{"compound": "ordered Cd0.5Hg0.5S", "space_group": "P3m1", "system": "(11-20) slab, film thickness 6.2 Å", "method": "HSE06", "computed smallest direct gap [eV]": 2.658}
{"compound": "Si3C", "space_group": "P-4m2", "system": "neutral C vacancy, 32-atom cell", "method": "PBE", "mean outward shift of the defect site's first shell of neighbours [Å]": -0.070, "largest shift of a host atom [Å]": 0.328}
{"compound": "Mo2S3Se", "space_group": "P2/m", "system": "sheet, 2 layers", "method": "r2SCAN", "hole mass (harmonic mean over directions) [m_e]": 1.218}
{"compound": "InAlO3", "space_group": "P63/mmc", "method": "PBEsol", "lattice constant a [Å]": 3.254, "lattice constant c [Å]": 11.90}
{"compound": "Zn3Si2GeN6", "space_group": "C2/m", "method": "r2SCAN", "remark": "doubtful: it includes the strain energy of another functional's geometry", "energy of mixing from ZnSiN2 and ZnGeN2 in the R-3m structure [meV/atom]": 12.56}
{"compound": "Sn4GeC3", "space_group": "P-43m", "method": "PBEsol", "bulk modulus [GPa]": 102}
{"compound": "ordered Sn1.5Ge1.5H", "system": "freestanding sheet", "method": "PBEsol", "lattice constant a [Å]": 4.285, "lattice constant b [Å]": 7.205, "height between the outermost atoms [Å]": 12.46}
{"compound": "Al5Cu4Fe", "space_group": "P4/mmm", "system": "(101) slab, film thickness 5.7 Å", "method": "LDA", "remark": "doubtful", "density of states within about 0.2 eV of the Fermi level [states/eV per atom]": 0.559}
{"compound": "ordered Ga0.6Al0.4P", "space_group": "R3m", "system": "(11-20) slab, film thickness 7.8 Å", "method": "revPBE", "remark": "doubtful: it includes the strain energy of another functional's geometry", "surface energy [J/m2]": 0.75}
{"compound": "chalcopyrite MgSiAs2", "space_group": "I-42d", "system": "(110) slab, film thickness 6.3 Å", "method": "r2SCAN", "surface energy [J/m2]": 0.75}
{"compound": "Ga3Al2InN6", "space_group": "Cm", "method": "PBE+D3(BJ)", "remark": "doubtful: it includes the strain energy of another functional's geometry", "energy of mixing from InGa5N6 and InAl5N6 in the Cm structure [meV/atom]": -1.666}
{"compound": "Ba3SrNb2O9", "space_group": "P-3m1", "method": "HSE06", "computed widest gap near the Fermi level [eV]": 4.467, "computed gap between filled and empty levels [eV]": 4.467}